Simulation summary

hexagonal diamond tin, (0001) slab, 11.3-Å-thick slab passivated with hydrogen
functional: PBEsol
workfunction: 4.45 eV

Hf3SeS5, sheet
functional: optB86b-vdW
ionization potential (IP): 6.90 eV

ruthenium (Ru) [Fm-3m, no. 225], (311) slab, 6.9-Å-thick slab
functional: EAM (force field)
surface energy γ: 2.95 J/m2

CoFe [Cmmm, no. 65]
functional: SevenNet-0 (machine-learned potential)
remark: doubtful: it relaxed to a cell whose proportions differ from the given one's by over 8%
heat of formation: -0.06 eV/atom